Calculated properties

When Rb₂BeF₄ (Pnma) is calculated with r2SCAN, the electron effective mass along [010] is 0.50 m0, the me* along c is 0.51 m0 and the effective electron mass in the a direction is 0.53 m0.

When Na₂NbSe₃ (P1̄) is calculated with r2SCAN, the effective electron mass at 13° to the [11̄0] direction is 1.1 m0, the electron effective mass at 3° from the c axis is 2.3 m0 and the effective electron mass at 18° to the [111̄] direction is 5.0 m0.

We ran r2SCAN on Sr₂InSbO₆ (C2/m) and found that its electron effective mass along [010] is 0.32 m0, its effective mass of electrons at an angle of 13° to the normal of the (100) plane is 0.36 m0 and its electron effective mass at 13° from the c axis is 0.38 m0.

When PbNpBO₆ (C2) is calculated with r2SCAN, the electron effective mass at 2° from the a axis is 24 m0.

When ZnVO₃ (P1̄) is calculated with r2SCAN+U, the effective electron mass at 12° to the [11̄1̄] direction is 1.7 m0, the effective electron mass at 16° to the [111] direction is 3.4 m0 and the effective electron mass at 13° to the [011̄] direction is 12 m0.

When K2MnFeCl6 (I4/m) is calculated with r2SCAN+U, the me* (∥ ab) is 1.3 m0 and the me* along c is 1.3 m0.

We ran r2SCAN+U on PbMnIrO₆ (P3̄1c) and found that its me* (∥ ab) is 13 m0.

When (VO)₂(SeO₃)₃ (P2₁/c) is calculated with r2SCAN, the electron effective mass along [010] is 5.1 m0 and the effective electron mass at 14° to the ab-plane normal is 16 m0.

We ran r2SCAN on GdYSe₂F₂ (P4mm) and found that its me* (∥ ab) is 0.34 m0 and its me* along c is 1.2 m0.

When Ca(BF₄)₂ (C2/m) is calculated with r2SCAN+rVV10, the effective mass of electrons at an angle of 8° to the normal of the (100) plane is 4.2 m0, the electron effective mass along [010] is 5.2 m0 and the electron effective mass at 8° from the c axis is 6.3 m0.

We ran r2SCAN on RbZn(SO4)Cl (P21/c) and found that its effective electron mass at 7° to the [101̄] direction is 0.49 m0, its electron effective mass along [010] is 0.51 m0 and its effective mass of electrons in the [101] direction is 0.59 m0.

We ran r2SCAN+U on Mn5Ti3O16 (Cm) and found that its electron effective mass at 2° from the a axis is 1.7 m0, its electron effective mass along [010] is 2.8 m0 and its effective electron mass at 2° to the ab-plane normal is 16 m0.